tetragonal InAl2P3 (I-4m2), +2% uniaxial strain along [001] | DFT (r2SCAN) (remark: without LO-TO splitting) | highest zone-center phonon 441 cm-1
monoclinic Y4VP2Se (P2/m) | DFT (PBEsol) | bulk modulus 76 GPa
CdPdAu6 (I4/mmm), at 2 GPa | PET-OMat-S (machine-learned potential) | volume 17.6 Å³/atom
In3GaAs3Bi (R3m) | SG4 | theoretical band gap 0.00 eV
In2Al2N3Sb (Pm), +3% biaxial strain in the (100) plane | PET-OMat-S (machine-learned potential) | energy relative to the unstrained cell 16.79 meV/atom | mean in-plane stress, positive in tension 4.992 GPa
monoclinic LaSeO3H (P21/m) | r2SCAN+D4 (remark: without LO-TO splitting) | highest zone-center phonon 1150 cm-1
cubic SrCaZnGa (F-43m), on the lattice of SrCaMgGa | DFT (r2SCAN) | resistivity at 300 K 35.8 μΩ cm
trigonal VPt2S3Se3 (P3m1) | LDA (VWN) | magnetic moment 0.13 μB/atom
La3As2Se (C2/m) | DFT (r2SCAN) | volume 29.3 Å³/atom
Ba2BN2H (R-3m) | M06-SX | theoretical smallest direct gap 4.044 eV
rhombohedral Sb2Se2Te (R-3m) | hybrid DFT (HSE06) | theoretical smallest direct gap 0.722 eV
trigonal InSiTe3 (P-31m) | rVV10 | formation energy -0.18 eV/atom
monoclinic lutetium digermanate (C2/m), on the lattice of Lu2Si2O7 | DFT (PBEsol) | theoretical smallest direct gap 3.922 eV
tetragonal MgZnCdSnSe4 (I-4) | evGW0@r2SCAN | theoretical smallest direct gap 2.551 eV
orthorhombic PdGa (Pnma), on the lattice of PdSn | DFT (r2SCAN) | density of states within about 0.2 eV of the Fermi level 0.478 states/eV per atom
hexagonal WNi2 (P6/mmm) | rMS-RPBEl | density of states within about 0.2 eV of the Fermi level 0.728 states/eV per atom | mean Fermi velocity 4.550 10⁵ m/s
hexagonal Mg5ZnO6 (P-6m2), +2% biaxial strain in the (11-20) plane, other dimensions held | DFT (r2SCAN) | mean distance to the nearest neighbour 2.027 Å | shortest distance from Mg to its first shell of neighbours 2.027 Å | longest distance from Mg to its first shell of neighbours 2.158 Å
tetragonal HfTiAu2 (P4mm) | DFT (r2SCAN) (remark: without LO-TO splitting) | highest zone-center phonon 253 cm-1
triclinic AgMnInTe3 (P1) | hybrid DFT (HSE06) | magnetic moment 0.00 μB/atom
cubic MgPd2Cu (Fm-3m) | hybrid DFT (HSE06) | formation energy -0.63 eV/atom
monoclinic MgAs2O6 (C2/m) | DFT (r2SCAN) | volume 12.3 Å³/atom
tetragonal Sc2HfInC (P4/mmm) | DFT (PBEsol) | volume 18.0 Å³/atom
trigonal Lu2S2Te (P-3m1) | DFT (PBEsol) | elastic constant C13 51.90 GPa | elastic constant C33 104.0 GPa | elastic constant C44 42.67 GPa | Poisson's ratio (Hill average) 0.337 | longitudinal speed of sound in a polycrystal 3.743 km/s | transverse speed of sound in a polycrystal 1.858 km/s
RuAgGaAl (F-43m) | hybrid DFT (HSE06) | bulk modulus 161 GPa
In2Ga2STeSe2 (Pm) | rVV10 | shear modulus (Hill average) 14.38 GPa | Young's modulus (Hill average) 36.32 GPa | highest zone-centre vibration of the computed cell 273.0 cm⁻¹ | energy of mixing from In2Ga2SSe3 and In2Ga2STe3 in the Pm structure 7.410 meV/atom | Poisson's ratio (Hill average) 0.263
tetragonal MgHgTe2 (P-4m2) | evGW0@r2SCAN | theoretical band gap 1.56 eV
triclinic MgZn3Ge4As8 (P1) | HISS | volume 22.8 Å³/atom
tetragonal Na2MgSnSe4 (I-4), at 1.5 GPa | DFT (r2SCAN) | volume 27.2 Å³/atom
monoclinic Mo3TeS2Se3 (Cm) | rev-vdW-DF2 (remark: doubtful: it includes the strain energy of another functional's geometry) | formation energy -0.71 eV/atom
tetragonal RhPdZnAl (P4mm), on the lattice of RhPdZnGa | DFT (LDA) | density of states within about 0.2 eV of the Fermi level 0.289 states/eV per atom | mean Fermi velocity 6.135 10⁵ m/s
orthorhombic In5P2As3 (Imm2) | GFN1-xTB (tight binding) (remark: without LO-TO splitting) | highest zone-center phonon 337 cm-1
rhombohedral BePb2Zn2Te5 (R3m) | DFT (r2SCAN) | volume 33.1 Å³/atom